With r2SCAN meta-GGA, we obtain for KLiHfO3 (space group Cmcm) a n(K 3p) per atom summed over filled states of 6.0, a DOS-weighted average of E − E_VBM over occupied K 3p states of -11.88 eV, a n(Hf 5d) per atom summed over filled states of 1.8, a DOS-weighted average of E − E_VBM over occupied Hf 5d states of -2.57 eV, a n(O 2p) per atom summed over filled states of 5.1 and a DOS-weighted average of E − E_VBM over occupied O 2p states of -1.58 eV. Calculations on potassium neptunium tin chloride (KNpSnCl6) (space group P-31c, trigonal) with r2SCAN+rVV10 yield a magnitude of the spin contribution to the neptunium magnetic moment in the presence of SOC of 3.56 μ_B and a total spin mag. moment incl. SO coupling of 3.88 μB per formula unit. With r2SCAN meta-GGA, we obtain for ZrRuC (space group P-62m) a ρλ product along the least favorable axis of 50.8 ×10⁻¹⁶ Ω m². With r2SCAN+rVV10, we obtain for NaSr2SbBr8 (space group P2/m, monoclinic) a n(Sb 5s) per atom summed over filled states of 2.0, a DOS-weighted average of E − E_VBM over occupied Sb 5s states of -7.50 eV, a n(Sb 5p) per atom summed over filled states of 2.1, a n(Br 4p) per atom summed over filled states of 5.6 and a DOS-weighted average of E − E_VBM over occupied Br 4p states of -1.66 eV. Calculations on spinel MnFe2O4 (space group Fd-3m) with r2SCAN meta-GGA yield a Curie temperature TC of 668 K, a T_MFA of 879 K, a Weiss constant θ of -1000 K, a width of the magnon spectrum of 147 meV, a magnon stiffness constant D of 514 meV Å² and an exchange stiffness coefficient of 13 pJ/m. Experiment gives it a Curie temperature of 573 K (spinel, about 80% normal spinel) and a Curie-Weiss temperature of 580 K (spinel, polycrystal, magnetic susceptibility). With r2SCAN meta-GGA, we obtain for SrGa2GeO6 (space group C2/c, monoclinic) an energy separation between the two highest valence bands of 0.11 eV. Calculations on HfTiCoIn intermetallic (space group P4mm, tetragonal) with r2SCAN meta-GGA yield a logarithmic derivative of the magnetic moment with respect to volume of 0.91 and a bulk modulus B of 122 GPa. With r2SCAN meta-GGA, we obtain for KScP2O7 (space group P2_1/c, monoclinic) a K0 of 44 GPa. Calculations on Na2SrGeS4 (space group R3c) with r2SCAN with spin–orbit coupling yield a valence-band spin splitting Δv of 0.00 meV and an energy separation of the spin-split conduction bands of 0.00 meV. With r2SCAN meta-GGA, we obtain for Ba2Ag3Ga5 intermetallic (space group P-4m2, tetragonal) a modulus of rigidity of 18.4 GPa, an E-modulus of 49.5 GPa, a Poisson's ratio (μ) of 0.35, a density of 6.76 g/cm3, a bulk modulus B of 54.3 GPa and a universal anisotropy index A^U of 0.08. Calculations on iridium sulfide (Ir3S4) (space group C2/m, monoclinic) with r2SCAN meta-GGA yield a ⟨V_Bader⟩(Ir) of 16.2 Å3 and a ⟨V_Bader⟩(S) of 16.0 Å3. With r2SCAN meta-GGA, we obtain for yttrium silver fluoride (YAg2F6) (space group C2/m, monoclinic) a m(Ag) of 0.32 μ_B.